formula, case, theory, closest approach of the molecule's C to any surface Ru atom [angstrom], precursor Ru height above the top non-hydrogen atom of the undisturbed layer [angstrom], Bader net charge of the adsorbate [e]
clean (0001) surface of ruthenium, "tricarbonyl(2,3-dimethylbutadiene)ruthenium adsorbed on a full inhibitor layer of aniline (bound by aniline → C6H6N* + ½ H2; 1.9 per nm²), less one molecule per cell,, 1.57 nm² cell", r²SCAN+rVV10, 1.97, 0.2, -1.68